Simulation summary

crystal	symmetry	functional	remark	energy of mixing from Ba4ZrRu3O12 and Ba4ZrTa3O12 in the R-3m structure [meV/atom]
Ba₄ZrTa₂RuO₁₂	R-3m, No. 166	BEEF-vdW	doubtful: it includes the strain energy of another functional's geometry	-136.3